Computed values

GaCuPdY3Mg3 in P-6, No. 174 / MACE-MPA-0 (machine-learned potential) / C44: 44.87 GPa / νH: 0.311
Fe2UCSi (100) in Cmcm, No. 63, 7.3 Å film / GGA-PBEsol / electron work function: 4.4 eV
V3Mg2O8 (100) in C2/m, No. 12, 9.8 Å film / r²SCAN / mean nearest-neighbour (NN) spacing: 1.875 Å / film thickness measured between the outermost atomic centers: 8.215 Å / smallest interatomic separation: 1.832 Å
AlPdPt2 in P4/mbm, No. 127, point defect Zn_Al, 1 in 8 / HSE / substitution energy: 1.4 eV